First-principles data

- PtPd5Nb4 [Amm2]: SevenNet-0 (machine-learned potential) average volume per atom 16 A^3/atom
- CdFrP [P4/nmm]: DFT-HSE06 (remark: doubtful: the cell may not be fully relaxed) average volume per atom 32 A^3/atom